DFT results

amorphous HfO₂ film surface with an areal OH density of 6.7/nm², reaction O-H* + GaCl3 → O-GaCl2* + HCl, surface cell area 1.19 nm² by HSE06-D3(BJ)//r2SCAN+rVV10 (remark: not checked against measurements; one patch of a glass that a learned potential made) -> reaction energy (from the separated reactants to the separated products) -0.96 eV
bare TiN(100) slab, reaction [C6H6N]* + SiH3(NSi2H6) → NSi2H6* + [C6H6N]SiH3 at a full inhibitor layer of aniline (bound by aniline → C6H6N* + ½ H2; 4.5 per nm²), surface cell area 1.78 nm² by optB88-vdW//r2SCAN+rVV10 (remark: not checked against measurements; other bonds change too) -> reaction energy (from the separated reactants to the adsorbed products) 2.08 eV, reaction energy (from the separated reactants to the separated products) 0.93 eV